amorphous InGaZnO4 of low density (5.53 g/cm³), Ga atom (with a share of the trapped electrons; neighbours O at 1.86, 1.88 and 2.03 Å; nearest metal Zn at 2.42 Å; 1.43 Å from the defect) at an O vacancy (charge 0; the missing O was bonded to 1 Ga and 2 Zn; nearest metals Ga at 1.4 Å, Zn at 1.8 Å, Ga at 2.9 Å, Zn at 3.1 Å and Ga at 3.8 Å) | DFT (r2SCAN) (remark: a learned potential made the glass) | n$_{s}$(defect) − n$_{s}$(no defect) within the same atom's sphere: 0.11
amorphous multicomponent oxide with In, Ga and Zn cations in a mole ratio of 4:2:3, In atom (with a share of the trapped electrons; neighbours O at 2.08, 2.13 and 2.17 Å; nearest metal In at 2.84 Å; 1.72 Å from the defect) at an O vacancy (charge 0; the missing O was bonded to 2 In and 2 Zn; nearest metals In at 1.7 Å, In at 2.2 Å, Zn at 2.2 Å, Zn at 2.6 Å and In at 3.4 Å) | DFT (r2SCAN) (remark: a learned potential made the glass) | n$_{s}$(defect) − n$_{s}$(no defect) within the same atom's sphere: 0.13